Calculated properties

[TASK on r2SCAN geometries] hexagonal ZnO (P63mc) in which V substitutes for 1.39% of the Zn (dopant concentration 5.9×10²⁰ cm⁻³), periodic dopants in charge state q = 0, undoped lattice parameters from r2SCAN, w/o SOC (remark: not checked against measurements): centroid of the minority-spin V d resonance in the conduction band, measured from the valence band maximum = 5.21 eV, lowest energy of the minority-spin V d-like level lying in the conduction band, measured from the valence-band maximum = 4.97 eV, minority-spin V d CB-resonance top, E − E_VBM = 5.59 eV, electron occupancy of the spin-down (minority) V d level in the conduction band = 0.0 %, on-site V contribution to the minority-channel V d state in the conduction band = 70 %